Simulation summary

At the PBEsol level, the (11-20) surface plane of omega-phase Ti (thickness t = 9.0 Å) shows a mean nearest-neighbour distance of 2.628 Å, a film thickness measured between the outermost atomic centers of 6.654 Å and a shortest nearest-neighbor distance of 2.545 Å.

According to PBEsol, the (010) surface of Sb2Te3 (Immm) (12.5 Å film) has a mean nearest-neighbour distance of 2.961 Å, a film thickness measured between the outermost atomic centers of 9.919 Å and a shortest nearest-neighbor distance of 2.912 Å.

According to PBEsol, the (11-20) surface of MgSiN2 (P3m1) (6.2 Å film) has a mean nearest-neighbour distance of 1.764 Å, a film thickness measured between the outermost atomic centers of 5.181 Å and a shortest nearest-neighbor distance of 1.633 Å.

According to PBEsol, the (10-10) surface of MoIr (R-3m) (3.9 Å film) has a mean nearest-neighbour distance of 2.569 Å, a film thickness measured between the outermost atomic centers of 2.787 Å and a shortest nearest-neighbor distance of 2.558 Å.

According to PBE, the (11-20) surface plane of MoSiC2 (P63mc) (thickness t = 6.2 Å) has a mean nearest-neighbour distance of 1.891 Å, a film thickness measured between the outermost atomic centers of 4.774 Å and a shortest nearest-neighbor distance of 1.816 Å.

At the rev-vdW-DF2 level, a two-dimensional structure of MoWO6 (Amm2) (1L) shows a mean nearest-neighbour distance of 1.809 Å, an out-of-plane distance between the outermost atoms of 6.401 Å, a lattice parameter a of 3.745 Å and a length of lattice vector b of 3.772 Å.

At the PBE+D3(BJ) level, a two-dimensional structure of Zr3S4Se2 (C2/m) (1L) shows a mean nearest-neighbour distance of 2.580 Å, an out-of-plane distance between the outermost atoms of 3.310 Å, a lattice parameter a of 3.685 Å and a length of lattice vector b of 19.11 Å.

According to PBEsol, the (001) surface plane of α-cristobalite SiO2 (thickness t = 5.3 Å) has a mean nearest-neighbour distance of 1.572 Å, a film thickness measured between the outermost atomic centers of 3.543 Å and a shortest nearest-neighbor distance of 1.528 Å.